Simulation summary

CoAgCu₂Al₆ (space group P3m1), [0001] axis strained uniaxially by +1.6% by DFT-PBEsol -> mean transverse strain ε_trans -0.289 %
CdInAlO4 (space group R3m), +2% uniaxial strain along [11-20] by DFT-PBEsol -> mean transverse strain ε_trans -0.672 %
Zr2MoN3 (space group P-3m1), -1.6% uniaxial strain along [0001] by DFT-PBEsol -> mean transverse strain ε_trans 0.611 %
Ba₂TiSnO₆ (space group P4/mmm), [110] axis strained uniaxially by +3% by DFT-r2SCAN -> mean transverse strain ε_trans -0.634 %
CuGaS2 (space group P4/mmm), -0.8% uniaxial strain along [001] by PBE+D3(BJ) -> mean transverse strain ε_trans 0.184 %
WVSe4 (space group P-6m2), -2.25% uniaxial strain along [1-100] by PBE+D3(BJ) -> mean transverse strain ε_trans 0.451 %
ZrNbN₂ (space group P4/mmm), [001] axis strained uniaxially by +1% by DFT-PBEsol -> mean transverse strain ε_trans -0.160 %
Ca2ZnN2 (space group I4/mmm), -2.4% uniaxial strain along [110] by DFT-PBE -> mean transverse strain ε_trans 0.484 %
Ni₄AlAs₃ (space group P6̄m2), [0001] axis strained uniaxially by -1.5% by DFT-PBEsol -> mean transverse strain ε_trans 0.487 %
LiBaGaF6 (space group P-31c), +0.5% uniaxial strain along [0001] by DFT-PBE -> mean transverse strain ε_trans -0.165 %
In₈Te₃Se₃S₂ (space group P3m1), [11̄00] axis strained uniaxially by +2.4% by PBE+D3(BJ) -> mean transverse strain ε_trans -0.629 %
BaSrHf2O6 (space group P4/mmm), -1% uniaxial strain along [110] by DFT-PBE (remark: doubtful: the cells may differ in a second way, such as a distortion that only some of them made, so their differences needn't come from the stated change) -> mean transverse strain ε_trans 0.189 %
TiTaCo₈Cu₂ (space group R3m), [0001] axis strained uniaxially by -1% by DFT-PBEsol -> mean transverse strain ε_trans 0.304 %
ScInGaN₃ (space group P3m1), [11̄00] axis strained uniaxially by +0.75% by DFT-PBE -> mean transverse strain ε_trans -0.222 %
CrN (space group I4/mmm), +2% uniaxial strain along [001] by DFT-PBEsol -> mean transverse strain ε_trans -0.257 %
Al₄TeSeS₂ (space group P3m1), [11̄00] axis strained uniaxially by -1.5% by PBE+D3(BJ) -> mean transverse strain ε_trans 0.340 %